Calculated properties

cubic ZnTe in F-43m, silicon substituting for zinc, uncharged defect, silicon relaxed away from the ideal site, effectively an interstitial with an adjacent vacancy; PBEsol; Si–Te distance for the 3 nearest Te atoms among the neighbors of Si and of its initial site 2.69 Å; k_stretch(Si–Te) for the 3 nearest Te neighbouring Si or its starting site 3.7 eV/Å²; Si–Zn distance for the 3 nearest Zn atoms among the neighbors of Si and of its initial site 3.04 Å; k_stretch(Si–Zn) for the 3 nearest Zn neighbouring Si or its starting site 0.7 eV/Å²; silicon–tellurium separation for the 4th closest Te in the combined coordination environment of Si and its unrelaxed site 4.23 Å; Si–Te bond-stretching force constant (4th closest Te atom among the neighbours of Si and of its original site) 0.1 eV/Å²